Calculated properties

| crystal | symmetry | theory | shear modulus [GPa] | Young's modulus [GPa] |
|---|---|---|---|---|
| Sc4AsTe3 | Cmmm | r2SCAN | 41 | 104 |